First-principles data

Hf2TcOs (No. 225), species: Sb by DFT-r2SCAN => energy given off on taking up solid Sb 0.25 eV per Sb atom, first-step mass gain due to Sb uptake 12.0 %